Calculated properties

formula & symmetry & case & functional & remark & result \\
\hline
gaseous SF4 & - & name: sulfur tetrafluoride & B2GP-PLYP-D3(BJ)//ωB97X-D3(BJ) & not checked against measurements & vertical ionization energy 12.84 eV; anion vertical detachment energy 4.16 eV \\
gas-phase reaction AlH2(NMe2) → AlH3 + MeN=CH2 & - & - & ωB97M-V//PBE0-D3(BJ) & not checked against measurements; the saddle lies below the separated products & activation enthalpy at 298 K (one step) 160.7 kJ/mol; Gibbs energy of activation at 298 K and 1 bar (one step) 159 kJ/mol; Gibbs energy of activation at 500 K and 1 bar (one step) 158 kJ/mol; Gibbs energy of activation at 700 K and 1 bar (one step) 157 kJ/mol \\
amorphous SiO2 surface with an OH density of 4.1 nm⁻² & - & reaction O-H* + O-HfBr3* → (O)2HfBr2* + HBr (later ligand exchange; following O-H* + HfBr4 → O-HfBr3* + HBr; the grafted Hf is bonded to one O and one OH of the surface), 1.45 nm² slab cell & HSE06-D3(BJ)//r2SCAN+rVV10 & not checked against measurements; one patch of a glass that a learned potential made & reaction energy (to the separated products) 0.88 eV; reaction energy (to the separated products, at the best site found) 0.75 eV; reaction energy (to the adsorbed products, before desorption) 0.42 eV; desorption energy of the gaseous product 0.46 eV \\
clean (110) facet of Mo & - & MoO2Cl2 adsorbed on a full inhibitor layer of benzotriazole (bound by benzotriazole → C6H5N3*; 2.0 per nm²), lateral cell area: 1.54 nm² & rev-vdW-DF2//r2SCAN+rVV10 & not checked against measurements & molecular adsorption energy (negative if bound) -2.73 eV \\
O interstitial in an Ru(0001)/amorphous HfO2/Ru(0001) stack & - & 2.2 Å from the terminating plane of the electrode at interface 1, density per area 10.5×10¹³ cm⁻² & r²SCAN & one site in one model; includes a wider rearrangement of the stack; not checked against measurements & formation energy at the electrode's Fermi level (against O2 molecules) -3.65 eV \\
underdense amorphous InGaZnO4 of density 5.53 g/cm³ & - & O atom (bonded to 4 In at 2.08 to 2.34 Å), quenched sample no. 1, free of defects & HSE06 on r2SCAN geometries & such values missed their lab check; a learned potential made the glass & quadrupole coupling C_Q of ¹⁷O 2.58 MHz \\
pyrrole adsorbed on fluorinated monoclinic HfO2(-111), with 18.3 F per nm² & - & intact molecule, surface coverage 0.76 nm^-2 & ωB97M-V//r2SCAN+rVV10 & not checked against measurements; the surface is metastable, as it has a lower form; a bond of the surface opens & adsorption energy (negative if bound) -0.79 eV \\
LaCu2Si2 & I4/mmm & at the r2SCAN equilibrium geometry & LAK + Boltzmann transport with a constant mean free path & not checked against measurements & transverse orbital magnetoresistance Δρ/ρ (averaged over three axes, with field times mean free path at 100 T nm) 0.71 %; transverse orbital magnetoresistance Δρ/ρ (averaged over three axes, with field times mean free path at 1000 T nm) 24 %; longitudinal orbital magnetoresistance Δρ/ρ (averaged over three axes, with field times mean free path at 100 T nm) 0.49 %; longitudinal orbital magnetoresistance Δρ/ρ (averaged over three axes, with field times mean free path at 1000 T nm) 19 % \\
amorphous SiOCN network in which 11% of the atoms are hydrogen (simulation cell Si40O40N18C10H14) & - & reaction Si-N + HCl → Si-Cl + H-N of one molecule with one Si-N bond, for the bond with the lowest-energy transition state found & rev-vdW-DF2 on r2SCAN+rVV10 geometries & barely checked against measurements; the glass is a bond-switching model; probably about 0.2 eV too low, to judge by coupled cluster on molecules; the attacked bond doesn't fully break & activation barrier (from the molecule's lowest state beside the bond) 0.09 eV \\
rutile SnO2 & P42/mnm & Co migration by the interstitial mechanism, path: the lowest for long-range travel along one line, charge +2 & HSE & not checked against measurements & migration barrier 0.24 eV; migration volume (positive if pressure raises the barrier) 1.7 Å³ \\
beta-Si3N4 & - & interstitial B atom & HSE & a lower state may be missing; the host's gap may be too narrow; this method missed its lab check & transition level above valence band (+3/+2) 1.09 eV; transition level below conduction band (+3/+2) 4.68 eV \\
Al(CH3)3Cl* → Al(CH3)3* + Cl* on Rh(111) & - & - & optB88-vdW//rev-vdW-DF2 & this method puts whole depositions too far uphill; a pose with a barely broken bond is lower & reaction energy (each species adsorbed separately) -1.13 eV \\
hydroxylated (0001) surface of wurtzite ZnO with 5.6 bridging OH groups per nm² & - & C atom (in C2H5S; bonded to 2 H, C and S) of reacted EtSH (split into C2H5S (on Zn) and H (on O)), surface concentration Γ = 0.92 nm⁻² & r2SCAN ΔSCF on r2SCAN+rVV10 geometries & its lab check passed, but had no case like this; the slab has an unscreened polarization field; the slab's own field lowers the top's lines by roughly 0.2 eV against the substrate's; other products may be lower & core-level C 1s binding energy (from the vacuum level of the adsorbate-free surface, calibrated to one measured line) 288.88 eV \\
Mo at the Cu Σ3 (111)[1-10] symmetric tilt GB (fcc) & - & in the boundary plane on an Cu site, 1 solute per 0.66 nm² & r²SCAN & this method missed its lab check & segregation energy from a substitutional site in bulk Cu (negative if bound) 0.04 eV \\
interstitial C defect in the near-interface region of a SiO2/4H-SiC(1-100) stack & - & 0.9 Å into the 4H-SiC from interface 1, bonded to 3 C at charge +2, bonded to 3 C + 1 Si at charge -4, Fermi level at the VBM of 4H-SiC, against graphite & HSE & one site in one model; includes a wider rearrangement of the stack; not checked against measurements & formation energy (charge +2) 1.28 eV \\
acetic acid adsorbed on fluorinated anatase TiO2(101), with 5.2 terminal F and 5.2 bridging F per nm² & - & intact molecule, surface coverage 0.86 nm^-2 & ωB97M-V//r2SCAN+rVV10 & not checked against measurements & adsorption energy (negative if bound) -0.63 eV \\
ordered Si0.5Ge0.5 & F-43m & Ge primary knock-on atom (PKA), single 13.1 eV recoil event, 4 Si nearest neighbours, 144-atom supercell at 0 K, initial velocity ~3° from [111] and 68° from the vector to one of those neighbours, aimed to miss the Si atom 4.1 Å ahead by 2.1 Å & RPBE on r2SCAN geometries & not checked against measurements & energy stored in the relaxed damage 5.63 eV \\
gaseous WBr5 & - & name: tungsten pentabromide & ωB97M-V//ωB97X-D3(BJ) & - & W 5d share of the orbital emptied by vertical ionization 62 %; Br 4p share of the orbital emptied by vertical ionization 36 %; root-mean-square radius of the orbital emptied by vertical ionization 1.9 Å \\
wurtzite AlN co-doped with Mg (8.33% of cation sites) and Sn (8.33% of cation sites) & - & zero stress, one Al40Mg4Sn4N48 special quasirandom structure (SQS), single-domain & GGA-PBEsol & not checked against measurements & elastic constant C11 341 GPa; elastic constant C12 128 GPa; elastic constant C13 104 GPa; elastic constant C33 312 GPa; elastic constant C44 99 GPa \\
step in which adsorbed AlH3Cl and adsorbed TaCl4 react to give adsorbed TaHCl4 and adsorbed AlH2Cl on Al-terminated Al3Ta(110) & - & - & r2SCAN+rVV10//rev-vdW-DF2 & the same calculation in rev-vdW-DF2 missed its lab check; the program warned about an electronic state; a lower path, on which other bonds change too, may exist & activation barrier from the separately adsorbed reactants 1.04 eV \\
the aqueous cleavage of the Si-O bond of Si(CH3)(OH)2-OSiH3 (a cluster model of a low-k organosilicate) by F⁻ with NH4⁺ & - & 3 further explicit waters, etchant at 1 mol/L, its parts already together, associative path & ωB97M-V/SMD//B3LYP-D4 & this method missed its lab check & Gibbs energy barrier at 25 °C (largest rise from the reactants or any minimum reached first) 64.4 kJ/mol; log10 of the Eyring rate per bond in s⁻¹ (25 °C, 1 mol/L of preassociated etchant) 1.5 \\
Pt_3 cluster on the clean Ti-terminated TiN(111) surface & - & putative global minimum, unreacted with the surface & RPBE & the same calculation in r2SCAN+rVV10 missed its lab check; the slab's magnetism may be an artefact & binding energy per atom against isolated adatoms (positive if bound) 0.05 eV; energy to detach one atom as an isolated adatom 0.12 eV; energy per atom relative to the bulk metal -1.39 eV; binding energy per atom against free atoms (positive if bound) 6.22 eV \\
Nb(cyclo[CCHCHCHCH])Cp adsorbed on Si-terminated NbSi2(10-12) & - & - & RPBE//rev-vdW-DF2 & the same calculation in rev-vdW-DF2 missed its lab check & formation energy (against Nb(s), CH4(g) and H2(g)) 11.83 eV \\
clean (0001) facet of Ru & - & reaction butanal → C4H7O* + H* (by C-H scission), 10 Pa gas pressure, 1.01 nm² cell & transition-state theory on rev-vdW-DF2//r2SCAN+rVV10 & this method missed its lab check on sticking probabilities; assumes that the H is carried off & log10 of the net rate per site in s⁻¹, ignoring competing reactions (150 °C) 4.5; log10 of the net rate per site in s⁻¹, ignoring competing reactions (250 °C) 4.4; log10 of the net rate per site in s⁻¹, ignoring competing reactions (350 °C) 4.4; log10 of the net rate per site in s⁻¹, ignoring competing reactions (450 °C) 4.4 \\
Al2O3 in the amorphous state & - & reaction Al-O + NH3 → Al-NH2 + H-O of one molecule with one Al-O bond, for one 1.83 Å Al–O bond chosen for its low-energy transition state, attacked Al coordinated by 5 O, leaving O by 3 Al, Al–O–Al angles 118° and 148° to that bond & rev-vdW-DF2 on r2SCAN+rVV10 geometries & barely checked against measurements; a learned potential made the glass; other bonds change too; probably about 0.2 eV too low, to judge by coupled cluster on molecules; the search is unsure in glasses with a metal; includes a lasting rearrangement of the glass & transition-state energy (relative to the free gas and the empty glass) 0.46 eV \\
surface reaction CH3C(O)CHC(CH2)O* → CH2C(O)CHC(CH2)O* + H* on the Si-terminated PtSi(011) surface (axes b < a < c) & - & - & RPBE//rev-vdW-DF2 & the barrier may be too low, as DFT didn't follow the whole path & activation barrier from the adsorbed reactant 0.80 eV \\
cubic SiC (3C, F-43m) with 3.12% of the silicon atoms replaced by germanium (1.5×10²¹ cm⁻³) & - & regularly spaced neutral dopants, constrained to the pristine r2SCAN cell, no SO coupling & TASK on r2SCAN geometries & not checked against measurements & number of free carriers per dopant in the host's bands 0.00 \\
CoSi2(111) (bare, Si-Co-Si termination) & - & C atom (bonded to H and 2 C, and to Si of the surface) of intact adsorbed acetylacetone (enol), surface concentration Γ = 0.91 nm⁻² & r2SCAN on r2SCAN+rVV10 geometries & - & Bader charge of C (ground state) -0.35 e; Bader charge of C (with the core hole, counting its charge) -1.33 e; adsorbate's gain of Bader electrons with the core hole (which overstates the charge transfer) 0.66 \\
an isolated pair of neutral Ne and V atoms & - & lowest electronic state found & scalar-relativistic r2SCAN & - & energy of the next electron configuration found above the lowest (0.4 Å apart) 0.54 eV; energy of the next electron configuration found above the lowest (0.6 Å apart) 0.98 eV; energy of the next electron configuration found above the lowest (0.7 Å apart) 0.24 eV; energy of the next electron configuration found above the lowest (0.8 Å apart) 0.27 eV; energy of the next electron configuration found above the lowest (0.9 Å apart) 0.53 eV; energy of the next electron configuration found above the lowest (1 Å apart) 0.16 eV \\
O in place of one Si atom in the top plane of the Co/Si-terminated CoSi(100) surface & - & O relaxes off the site & r2SCAN+rVV10 on rescaled rev-vdW-DF2 geometries & the same calculation in rev-vdW-DF2 missed its lab check on pure metals; the slab may have a lower magnetic state & segregation energy (from the like site 4.4 Å deep, negative if this site is favored) -1.83 eV \\
gas-phase reaction Hf(MeCp)2(CH3)2 + Si(NH2)4 → Hf(NHSi(NH2)3)(MeCp)(CH3)2 + MeCpH & - & second reactant: a molecular model of an amino group; surface modeled: silicon nitride; MeCpH: 1-methylcyclopentadiene & PW6B95-D3(BJ)//ωB97X-D3(BJ) & not checked against measurements; the new group bends back onto the metal, which a surface may not allow & reaction enthalpy at 298 K 45.4 kJ/mol \\
solid HfSn(OtBu)6 & - & molecular crystal, P3, Z = 3 (primitive cell) & rev-vdW-DF2 & this method missed its lab check on differences between like compounds; this functional's sublimation energies depend on the pseudopotentials & static sublimation energy (no vibrations) 138.7 kJ/mol; sublimation enthalpy at 298 K (estimated as the static energy minus 2RT) 133.8 kJ/mol; energy to separate the crystal into unrelaxed molecules 146.4 kJ/mol; energy change of a free molecule on relaxing from its shape in the crystal -7.7 kJ/mol \\